r2SCAN+rVV10 run on cubic NbN(100) on top of cubic ScAl3(100) finished: W_sep = 1.77 J m-2, shortest interfacial contact distance = 2.21 Å, contact potential difference Φ(film) − Φ(substrate) = -0.554 eV
r2SCAN+rVV10 with HSE06 band edges run on Fm-3m ScS(100) on Pnma YScO3(100) (remark: this method failed a lab check: a barrier's change between two metals on one substrate) finished: electron Schottky barrier = 1.70 eV, hole Schottky barrier = 4.61 eV
r2SCAN+rVV10 with HSE06 band edges run on cubic ScN(100) with a rhombohedral Ga3PO7(11-20) overlayer finished: valence band offset (film relative to the substrate) = -2.80 eV, conduction band offset (film relative to the substrate) = 1.75 eV
r2SCAN with HSE06 band edges run on InAlAs2(110)/Ga interface (remark: this method failed a lab check: a barrier's change between two contacts on one III–V crystal; this method failed a lab check: a barrier's change between two nitrides or other such compounds on Si or Ge) finished: electron Schottky barrier = 0.696 eV, hole Schottky barrier = 0.665 eV
r2SCAN+rVV10 run on bcc Li(100) on top of rock-salt ThP(100) finished: W_sep = 0.935 J m-2, shortest interfacial contact distance = 2.35 Å, contact potential difference Φ(film) − Φ(substrate) = 0.179 eV
r2SCAN+rVV10 run on hexagonal Zr3Al3C5(0001) on top of orthorhombic SrBi2Ta2O9(100), lattice match 2 finished: shortest interfacial contact distance = 1.75 Å, interface dipole Δ = -2.40 eV
r2SCAN+rVV10 with HSE06 band edges run on P4/mmm TiAlN2(001) [rock salt (100)] on Fm-3m Mg2Ge(110) (remark: this method failed a lab check: a barrier's change between two metals on one substrate) finished: electron Schottky barrier = 0.0654 eV, hole Schottky barrier = 0.356 eV
DFT (r2SCAN) run on rock salt LaN (Fm-3m) finished: magnetic moment = 0.00 μB per atom
r2SCAN+rVV10 run on tetragonal Mo5Ge3(110) on top of orthorhombic SrSn(010) finished: W_sep = 1.58 J m-2, shortest interfacial contact distance = 2.83 Å, contact potential difference Φ(film) − Φ(substrate) = 2.35 eV
r2SCAN+rVV10 run on rock-salt TbAs(100) on top of hexagonal Ti2AlC(0001) finished: W_sep = 2.52 J m-2, shortest interfacial contact distance = 2.61 Å, contact potential difference Φ(film) − Φ(substrate) = -0.818 eV
r2SCAN+rVV10 run on cubic ScAl3(110) on top of monoclinic ZrS3(001) (remark: this method failed a lab check: work of separation) finished: W_sep = 1.67 J m-2
a dielectric-dependent hybrid + spin-orbit coupling run on interface of K0.5Ag0.5TaO3 with CaTiO3 on a (001) SrTiO3 substrate finished: valence band offset (first layer relative to the second layer) = 0.279 eV, calculated band gap Eg of the first layer = 3.50 eV, calculated band gap Eg of the second layer = 3.83 eV